With optB86b-vdW, we obtain for neutral Sc_Al (site 1 of 3) in ScAl₃O₆ in R3 (40-atom cell) a calculated widest gap near the Fermi level of 4.834 eV and a calculated gap between filled and empty levels of 4.834 eV.
Calculations on neutral v_Pt (10-fold site) in Pt₂Ge in P31m (27-atom cell, Ge-rich) with LDA (remark: doubtful: it includes the strain energy of another functional's geometry) yield a formation energy of 0.03 eV.